compound	system	functional	remark	activation energy relative to the separately adsorbed reactants [eV]
RhCl(PF3)2* + Si* → Rh(PF3)2* + SiCl* on Rh(211)	-	rev-vdW-DF2	this method missed its lab check; a bond is so stretched that an adsorbate may be little more than its pieces; the barrier may be far too high, as the path may not begin at the reactant's lowest pose; only an estimate, as no saddle converged; further bonds break past the saddle	1.21
CH<sub>2</sub>CC + O → CHCC + OH reaction with all species adsorbed on Mo(111)	-	optB88-vdW//rev-vdW-DF2	the same calculation in rev-vdW-DF2 missed its lab check	1.31
reaction of adsorbed Al(CH3)3Cl with adsorbed RuCl3 to form adsorbed Al(CH3)2Cl and Ru(CH3)Cl3 on Ru(0001)	-	rev-vdW-DF2	this method missed its lab check; a bond is so stretched that an adsorbate may be little more than its pieces; the barrier may be far too high, as the path may not begin at the reactant's lowest pose; the path may not begin at the reactant's pose; only an estimate, as no saddle converged	1.52
the reaction TiCpCl3* + H* → TiCpCl2* + HCl* on Al-terminated Al3Ti(110)	-	RPBE//rev-vdW-DF2	only an estimate, as no saddle converged	1.05
Co(CH<sub>2</sub>CHCH<sub>2</sub>)(CO)<sub>3</sub> + O → Co(CH<sub>2</sub>CHCH)(CO)<sub>3</sub> + OH reaction with all species adsorbed on Co(0001)	-	r²SCAN+rVV10//rev-vdW-DF2	the same calculation in rev-vdW-DF2 missed its lab check; its magnetic state may differ from rev-vdW-DF2's	0.91
reaction Ir(acac)* + O* → Ir(CH3C(O)CC(CH3)O)* + OH* on Ir(111)	acac: acetylacetonate	RPBE//rev-vdW-DF2	-	1.04
NH<sub>3</sub> + Cl → NH<sub>2</sub> + HCl reaction with all species adsorbed on Cu(111)	-	r²SCAN+rVV10//rev-vdW-DF2	the same calculation in rev-vdW-DF2 missed its lab check; the top lies below the separated reactants or products	1.83
the reaction Zr(N(CH3)2)4* + H* → Zr(N(CH3)2)3* + HN(CH3)2* on Si-terminated ZrSi2(021) (axes c < a < b)	-	optB88-vdW//rev-vdW-DF2	the same calculation in rev-vdW-DF2 missed its lab check; the saddle is only one stage's, and another may be higher; a much lower path may exist; DFT didn't follow the whole path	1.39
reaction Ni(Me-amd)* + H* → Ni* + HMe-amd* on Ni-terminated δ-Ni2Si(100) (axes b < a < c)	HMe-amd: N,N'-dimethylacetamidine, Me-amd: N,N'-dimethylacetamidinate	r²SCAN+rVV10//rev-vdW-DF2	the same calculation in rev-vdW-DF2 missed its lab check; the saddle is only one stage's, and another may be higher; DFT didn't follow the whole path	0.89
reaction of Rh(CH3CH(CH2)CH3)Cl2* with H* to form RhCl2* and CH3CH(CH3)CH3* on Al/Rh-terminated RhAl(110)	-	RPBE//rev-vdW-DF2	-	0.82
reaction Ta((CH3)3CNH)(NH2)* + H* → Ta(NH2)* + (CH3)3CNH2* on N-terminated ε-TaN(10-11)	-	rev-vdW-DF2	this method missed its lab check	2.21
the reaction ZnF* + H* → Zn* + HF* on W(110)	-	rev-vdW-DF2	this method missed its lab check; the saddle is only one stage's, and another may be higher; DFT didn't follow the whole path	1.47
NH<sub>3</sub>* + Cl* → NH<sub>2</sub>* + HCl* on γ-TiAl(110) (Al termination)	-	optB88-vdW//rev-vdW-DF2	the same calculation in rev-vdW-DF2 missed its lab check; a lower minimum lies just before the saddle	1.43
surface reaction NH<sub>3</sub>(ads) + I(ads) → NH<sub>2</sub>(ads) + HI(ads) on Al/Ni-terminated NiAl(110)	-	RPBE//rev-vdW-DF2	-	2.02
Pt(CH<sub>3</sub>) + O → Pt(CH<sub>2</sub>) + OH reaction with all species adsorbed on Pt(111)	-	rev-vdW-DF2	this method missed its lab check	1.49
reaction SiH4* + Cl* → SiH3* + HCl* on Mo/Si-terminated tetragonal MoSi2(110)	-	r²SCAN+rVV10//rev-vdW-DF2	the same calculation in rev-vdW-DF2 missed its lab check; the top lies below the separated reactants or products	1.20